Task: estimate the r²SCAN with semicore states result for a Ga atom (bonded to 4 O at 1.82 to 1.93 Å) in reduced-density amorphous InGaZnO4 (ρ = 5.53 g cm⁻³) (undefected host, quenched structure no. 1) (remark: such values missed their lab check; a learned potential made the glass).
Answer: quadrupole coupling C_Q of ⁷¹Ga 19.9 MHz

Task: estimate the HSE06 on r²SCAN geometries result for a Ga atom (bonded to 5 O; 3.80 Å from the defect) at an O vacancy holding one H (charge -1; as H on metal; the missing O was bonded to 4 Ga; nearest metals Ga at 1.7 Å, Ga at 2.0 Å, Ga at 2.2 Å, Ga at 2.2 Å and Ga at 3.3 Å) in amorphous ternary oxide containing indium and gallium in a mole ratio of 1 to 2 (remark: such values missed their lab check; a learned potential made the glass; it may ionize in a larger cell; metals trap two of the electrons, and in HSE06 such forms are almost never as stable as charge +1).
Answer: quadrupole coupling C_Q of ⁷¹Ga -12.5 MHz

Q: What does DFT (r2SCAN) give for a Ga atom (bonded to 5 O at 1.85 to 2.11 Å) in amorphous In-Ga-Zn oxide (In:Ga:Zn = 1:3:2) (defect-free, quenched sample 3) (remark: such values missed their lab check; a learned potential made the glass; the sign means little, as η is near 1)?
A: The quadrupole coupling C_Q of ⁷¹Ga is 14.6 MHz and the field-gradient asymmetry η is 0.90.

Q: What does HSE06 on r²SCAN geometries give for a Ga atom (bonded to 4 O at 1.82 to 1.88 Å) in non-crystalline In–Ga–Zn oxide with [In]:[Ga]:[Zn] = 2:2:1 (undefected host, quenched structure no. 7) (remark: such values missed their lab check; a learned potential made the glass)?
A: The quadrupole coupling C_Q of ⁷¹Ga is 16.9 MHz.

Task: estimate the HSE06 on r²SCAN geometries result for a Ga atom (bonded to 5 O; 3.94 Å from the defect) at an O vacancy holding two H (charge 0; as two H on metals; the missing O was bonded to 3 Ga; nearest metals Ga at 1.6 Å, Ga at 1.8 Å, Ga at 2.7 Å, Ga at 2.8 Å and Ga at 3.4 Å) in Ga2O3 (amorphous) (remark: such values missed their lab check; a learned potential made the glass).
Answer: quadrupole coupling C_Q of ⁷¹Ga -14.5 MHz

Q: What does r²SCAN with semicore states give for a Ga atom (bonded to 5 O at 1.82 to 2.17 Å) in amorphous In-Ga oxide (In:Ga = 1:1) (defect-free, quenched sample 2) (remark: such values missed their lab check; a learned potential made the glass)?
A: The quadrupole coupling C_Q of ⁷¹Ga is -13.9 MHz.

Q: What does DFT (r2SCAN) give for a Ga atom (bonded to 4 O; 3.35 Å from the defect) at an O vacancy holding one H (charge +1; as H on metal; the missing O was bonded to 2 In and 2 Ga; nearest metals Ga at 2.0 Å, In at 2.1 Å, Ga at 2.3 Å, In at 2.7 Å and Ga at 3.3 Å) in amorphous In-Ga oxide (In:Ga = 3:1) (remark: such values missed their lab check; a learned potential made the glass; the sign means little, as η is near 1)?
A: The quadrupole coupling C_Q of ⁷¹Ga is -11.8 MHz and the field-gradient asymmetry η is 0.96.

Q: What does DFT (r2SCAN) give for a Ga atom (bonded to 4 O at 1.80 to 1.87 Å) (the lower in coupling of 2 such) in amorphous ternary oxide containing gallium and zinc in a mole ratio of 1 to 5 (undefected host, quenched structure no. 1) (remark: such values missed their lab check; a learned potential made the glass)?
A: The quadrupole coupling C_Q of ⁷¹Ga is 11.6 MHz and the field-gradient asymmetry η is 0.71.

Q: What does LAK on r²SCAN geometries give for a Ga atom (bonded to 5 O; 3.32 Å from the defect) at interstitial H (charge -1; as H on metal; nearest metals Zn at 1.7 Å, Zn at 1.8 Å, In at 2.1 Å, In at 3.1 Å and In at 3.3 Å) in non-crystalline In–Ga–Zn oxide with [In]:[Ga]:[Zn] = 2:1:1 (remark: such values missed their lab check; a learned potential made the glass; usually not the lowest form at this charge)?
A: The quadrupole coupling C_Q of ⁷¹Ga is 11.0 MHz.